Calculated properties

1. Ga4B2N4AsP (space group Cm, No. 8): HSE06 hybrid DFT mean electron mass 0.33 electron masses
2. Mo4SeS2Te5 (space group Cm, No. 8): GLLB-SC (remark: doubtful) mean electron mass 0.87 electron masses
3. Hf2Sn3S9Se (space group Cm, No. 8): rev-vdW-DF2 mean electron mass 0.51 electron masses
4. Sn4GeS4Se6 (space group Cm), sheet, 1 layer: HISS mean electron mass 0.35 electron masses